- Cu in Fm-3m, cubic, atomic Cl adsorbate on the (111)-oriented surface, Cl at the A-type step, bound to 2 step-edge and 1 terrace Cu atoms, unreconstructed vicinal (557) surface, terrace width 12.4 Å, one Cl per 7.6 Å of step length: GGA-PBEsol (remark: not checked against measurements) relative energy ΔE with respect to the most favorable terrace site -0.29 eV